## FePd<sub>2</sub>Pt intermetallic [Fmmm, No. 69]
DFT-PBE results
avg. distance from Pt to its 12 NNs: 2.750 Å

## FeCoNiPt intermetallic [Imm2, No. 44]
DFT-PBEsol results
avg. distance from Pt to its 12 NNs: 2.595 Å